DFT results

- Ru substituting for one Si atom in the top layer of the Ni/Si-terminated NiSi(010) surface, axes b < a < c, Ru relaxes off the site: BEEF-vdW on rescaled rev-vdW-DF2 geometries (remark: the same calculation in rev-vdW-DF2 missed its lab check on pure metals; a host atom moved far off its site) substitution energy (Ru taken from solid Ru, Si returned to solid Si) 1.45 eV, segregation energy (from the like site 5.0 Å deep, negative if this site is favored) -1.06 eV
- TiN(100) surface with one N atom 2.1 Å below it replaced by Pd: rev-vdW-DF2 (remark: this method missed its lab check on pure metals) substitution energy (Pd taken from solid Pd, N returned to gaseous NH3 minus 3/2 H2) 6.17 eV, segregation energy (from the like site 4.3 Å deep, negative if this site is favored) -0.09 eV